{"compound": "CoFeSe3", "space_group": "C2/m", "method": "r²SCAN+rVV10", "largest atomic moment [μB]": 3.16, "magnetisation [T]": 0.00, "size of the spin polarisation at Fermi level [%]": 0.00, "lead of parallel spins over the best other order [meV per magnetic atom]": -63}
{"compound": "rubidium lead trichloride", "space_group": "Cmcm", "method": "an optimally tuned hybrid (PBE-based, with a spin-orbit correction)", "calculated excess of the least direct gap over the band gap, by the optimally tuned hybrid [eV]": 0.13}
{"compound": "FeIn2O4(OH)", "space_group": "P3m1", "method": "r²SCAN+rVV10", "density [g/cm³]": 6.01, "energy above competing phases [meV/atom]": 37, "cohesive energy [eV/atom]": 4.68}
{"compound": "Sc3InSe6", "space_group": "Fdd2", "method": "r²SCAN+rVV10", "energy of formation [eV per atom]": -1.6}
{"compound": "Al4SiC2", "space_group": "R-3m", "method": "DFT-r2SCAN", "energy of formation [eV per atom]": -0.1}
{"compound": "W2RhZn", "space_group": "Pmmn", "method": "DFT-r2SCAN", "volume [Å³ per atom]": 15}
{"compound": "TaCr2AlC2", "space_group": "P6_3/mmc", "method": "DFT-r2SCAN", "energy of formation [eV per atom]": -0.3}
{"compound": "GdCd4O(BO3)3", "space_group": "Cm", "method": "DFT-r2SCAN", "energy of formation [eV per atom]": -2.2}
{"compound": "InCrBr7", "space_group": "P-1", "method": "r²SCAN+U+rVV10", "energy of formation [eV per atom]": -0.9}
{"compound": "AgCuPO4", "space_group": "C2/m", "method": "r²SCAN+rVV10", "energy of formation [eV per atom]": -1.5}
{"compound": "BaVF4", "space_group": "Cmc21", "method": "r²SCAN+U, an upper bound", "depth of the polar well [meV per atom]": 23.2, "barrier to reversing the polarisation [meV per atom]": 23.2}
{"compound": "Mg4Ni2RuO8", "space_group": "Pmmn", "method": "r²SCAN+U", "shear modulus [GPa]": 90, "Young's modulus [GPa]": 226}
{"compound": "Si2B11P", "space_group": "Cm", "system": "(22-1) surface", "method": "DFT-r2SCAN", "remark": "may be polar", "surface energy [J/m²]": 2.9}
{"compound": "NiAl3O5", "space_group": "Pmmm", "method": "r²SCAN+U", "shear modulus [GPa]": 39, "Young's modulus [GPa]": 110}
{"compound": "Ba4Zr3Sn5O20", "space_group": "R-3m", "method": "DFT-r2SCAN", "energy of formation [eV per atom]": -2.7}
{"compound": "CaMnHf2Se6", "space_group": "C2/m", "method": "PET-OMat, harmonic, on a structure that the potential relaxed and DFT didn't", "lowest optical phonon at Γ (negative if imaginary) by a learned potential [cm⁻¹]": 52, "highest phonon at Γ without the LO shift by a learned potential [cm⁻¹]": 214, "lowest phonon among the waves that double the cell (negative if imaginary) by a learned potential [cm⁻¹]": 22, "most imaginary phonon (negative, or 0 if there is none) by a learned potential [cm⁻¹]": 0, "top of the phonon spectrum by a learned potential [cm⁻¹]": 231, "mean phonon frequency by a learned potential [cm⁻¹]": 126}
{"compound": "Ca3ZnO", "space_group": "Pm-3m", "method": "DFT-r2SCAN", "bulk modulus [GPa]": 51}
{"compound": "CuMnBO3", "space_group": "P1", "method": "r²SCAN+U", "density [g/cm³]": 4.24, "energy above competing phases [meV/atom]": 118}
{"compound": "Sr16Ti9Tc7O48", "space_group": "Fm-3m", "method": "r²SCAN+U", "volume [Å³ per atom]": 12}
{"compound": "YGa4N5", "space_group": "Pca2_1", "method": "DFT-r2SCAN", "net moment [μB per atom]": 0.0}
{"compound": "CaMnN2", "space_group": "P2_1/c", "method": "DFT-PBEsol", "bulk modulus [GPa]": 107}
{"compound": "Ta9Ir2Cu", "space_group": "P-3c1", "method": "DFT-r2SCAN", "bulk modulus [GPa]": 236}
{"compound": "NaAsN2", "space_group": "I-42d", "system": "(101) surface", "method": "DFT-r2SCAN", "remark": "may be polar", "surface energy [J/m²]": 1.8}
{"compound": "YScO2", "space_group": "R-3m", "method": "DFT-r2SCAN", "net moment [μB per atom]": 0.0}
{"compound": "MnCoP2", "space_group": "Pmn2_1", "system": "double counting: fixed, bands: r2scan, kelvin: 600", "method": "r²SCAN+DMFT at 600 K with a fixed double counting", "magnetic ions' share of the states at the poorer edge of the gap by DMFT, taken as 0 if there is no gap or a wide band sets it [%]": 0.00}
{"compound": "CuBSeS", "space_group": "I2_12_12_1", "method": "DFT-r2SCAN", "energy of formation [eV per atom]": -0.3}
{"compound": "Ni3Pd2Cu3", "space_group": "P4mm", "method": "DFT-r2SCAN", "volume [Å³ per atom]": 12}
{"compound": "Y4MnFe3O12", "space_group": "P2_1/c", "method": "DFT-r2SCAN", "density [g/cm³]": 5.71, "energy above competing phases [meV/atom]": 8, "cohesive energy [eV/atom]": 6.25}
{"compound": "Ca3TiO5", "space_group": "R-3m", "method": "DFT-r2SCAN", "density [g/cm³]": 3.36, "energy above competing phases [meV/atom]": 46, "cohesive energy [eV/atom]": 6.10}
{"compound": "Nb5Fe3", "space_group": "P4/mmm", "method": "DFT-r2SCAN", "density [g/cm³]": 8.41, "energy above competing phases [meV/atom]": 95, "cohesive energy [eV/atom]": 5.70, "states at Fermi level [per eV per atom]": 0.86}
{"compound": "LaGeP2", "space_group": "P-1", "method": "r²SCAN+rVV10", "density [g/cm³]": 5.08, "energy above competing phases [meV/atom]": 82, "cohesive energy [eV/atom]": 4.73}
{"compound": "Cu3Sb2", "space_group": "P-3", "method": "r²SCAN+rVV10", "calculated band gap [eV]": 0.0}